Computed values

With r2SCAN, we obtain for TiCu2Zn3 [P63/mmc] a Bader volume averaged over Ti sites of 10.7 Å^3, a Bader volume averaged over Cu sites of 14.5 Å^3 and a Bader volume averaged over Zn sites of 14.1 Å^3.
With r2SCAN, we obtain for Mg2IrGa3 [R-3m] a PDOS(EF) of iridium 5d orbitals per eV per atom of Ir of 0.55, a PDOS(EF) of gallium 4s orbitals per eV per atom of Ga of 0.057 and a PDOS(EF) of gallium 4p orbitals per eV per atom of Ga of 0.37.